At the one-shot HSE06 on r2SCAN+rVV10 orbitals and geometries level, a free-standing (001) film of 7 cation layers cut from monoclinic (P21/c) Hf0.5Zr0.5O2 (Hf and Zr in alternate planes, bare) (remark: this method missed its lab check; the k-mesh can miss a band edge) shows a bulk-referenced IP of the surface with the higher vacuum energy of 8.47 eV and an IP (bulk VBM, lower-vacuum-level side) of 8.35 eV.